the reaction Ru(cod)(CO)2* → Ru(CO)2* + cod* on Ru(0001) (cod: 1,5-cyclooctadiene) was studied in rev-vdW-DF2 (remark: this method puts whole depositions too far uphill), where its reaction energy with each species adsorbed separately equals 0.00 eV.